Calculated properties

## adsorbate-free Ru(0001), surface Ru atom (bonded to 9 Ru, and to I of the adsorbate; level with the adsorbate-free surface's top heavy atom; one of 8 alike) beside intact adsorbed TiI4, coverage 0.99 per nm²
PBEsol ΔSCF on r2SCAN+rVV10 geometries results
remark: its lab check passed, but had no case like this; partly dissociated, with a bond stretched by over 18%; at best metastable, as a reacted form is lower
core-level Ru 3d5/2 binding energy (from the Fermi level, calibrated to one measured line): 279.68 eV
core-level Ru 3d5/2 binding-energy shift (relative to the substrate's own line): -0.31 eV